Computed values

[HSE06 on r²SCAN geometries] low-density a-InGaZnO4 (ρ = 4.75 g/cm³), O atom (bonded to 2 Ga and 1 Zn; 3.78 Å from the defect) at interstitial H (charge -1; as a hydroxyl; nearest metals Ga at 2.3 Å, In at 2.6 Å, Zn at 3.0 Å, Ga at 3.1 Å and In at 3.1 Å) (remark: such values missed their lab check; a learned potential made the glass; metals trap two of the electrons, and in HSE06 such forms are almost never as stable as charge +1): quadrupole coupling C_Q of ¹⁷O = 6.07 MHz